First-principles data

According to PBEsol, Ca2 Co3 Ni1 Sr2 [#6] (SL with (m, n) = (2, 2)) has a net magnetic moment μ of 0.3 μ_B/atom.

At the mBEEF level, B3 C2 Er1 Gd1 [#38] (SL with (m, n) = (1, 1)) shows a net magnetic moment μ of 1.5 μ_B/atom.

At the PBEsol0 level, Eu2Li2Te2HF [P21/m] (2 + 2 superlattice) shows a net magnetic moment μ of 1.8 μ_B/atom.

At the WC level, L21 NbCo2Al shows a net magnetic moment μ of 0.5 μ_B/atom. In the lab, it shows a saturation moment per atom of 0.338 μB (L2_1).